* SnGe2SeTe2 (space group P3m1), (11-20) surface, 4.2 Å film: PET-OMAD-S (machine-learned potential) surface energy 0.26 J/m2
* TiMoN2 (space group P-3m1), (10-10) surface, 12.3 Å film: MACE-MPA-0 (machine-learned potential) surface energy 1.10 J/m2
* CrF2 (space group P21/c), (010) surface, 9.3 Å film: PBEsol+U (remark: doubtful: it includes the strain energy of another functional's geometry) surface energy 0.99 J/m2
* D022 tantalum trialuminide (space group I4/mmm), (100) surface plane, d_slab = 9.7 Å: rSCAN (remark: doubtful: it includes the strain energy of another functional's geometry) surface energy 2.10 J/m2